DFT results

interfacial diffusion of C along the N-terminated Cu(111)–TiN(111) coincidence boundary, matched at 4:3 surface cells, rotated by 30°, TiN strained by -2.4% and -2.4%
functional: GGA-PBEsol
remark: the same calculation in r2SCAN missed its lab check; an idealized interface
activation energy for diffusion along [-101] (including any defect formation energy): 1.17 eV
activation energy for diffusion along [1-21] (including any defect formation energy): 1.17 eV
activation energy difference relative to bulk diffusion, along the easiest direction: -0.03 eV
Q_gb − Q_v + E_seg (minimum over directions, E_seg < 0 for segregation): -0.18 eV

CeO2 (Fm-3m), fluorite-type structure, in tension along [100], other stresses relaxed
functional: r²SCAN
remark: run without spin, though a magnetic state lies lower at the highest stress; past the first instability in r2SCAN
transverse strain along [010] at 37.5% tensile strain: -3.3 %
transverse strain along [010] at 40% tensile strain: -3.1 %
transverse strain along [010] at 42.5% tensile strain: -3.0 %
transverse strain along [010] at 45% tensile strain: -2.8 %
transverse strain along [010] at 47.5% tensile strain: -2.6 %
transverse strain along [010] at 50% tensile strain: -2.4 %

gallium zinc oxide (amorphous, 2 Ga per 1 Zn), O atom (bonded to 2 Ga and 1 Zn; 2.60 Å from the defect) at an O vacancy holding two H (charge 0; as two H on metals; the missing O was bonded to 2 Ga and 1 Zn; nearest metals Ga at 1.7 Å, Zn at 1.8 Å, Ga at 2.1 Å, Ga at 3.0 Å and Ga at 3.3 Å)
functional: r²SCAN
remark: such values missed their lab check; a learned potential made the glass
electric quadrupole coupling constant C_Q of the O-17 nucleus: 5.00 MHz
electric field gradient asymmetry parameter: 0.84

initially bare amorphous InGaZnO4, with O replaced by 2 Br at 0.9 per nm², recoil ejection of ZnBr from the surface, kick along the outward normal to the group ZnBr as a whole with ligands that it shared with its neighbours, which has 2 Zn-O, 1 Zn-Br and 1 Br-Zn bonds to the surface and whose Zn lies 1.53 Å below the highest atom, 1.16 nm² cell at 0 K, one trajectory after a recoil of 12.58 eV
functional: r2SCAN molecular dynamics
remark: a learned potential made the glass
restoring force on the ZnBr group at t = 106.15 fs: 2.49 eV/Å
restoring force on the ZnBr group at t = 130.15 fs: 2.2 eV/Å
restoring force on the ZnBr group at t = 157.14 fs: 1.23 eV/Å
restoring force on the ZnBr group at t = 187.14 fs: 0.34 eV/Å